DFT results

formula & symmetry & system & method & remark & result \\
\hline
Nb5In & P4/mmm & +3.6% biaxial strain in the (001) plane, other dimensions held & PBEsol & without LO-TO splitting & highest zone-center phonon 208 cm-1 \\
β-molybdenum diboride & - & - & PBEsol & - & density of states within about 0.2 eV of the Fermi level 0.307 states/eV per atom \\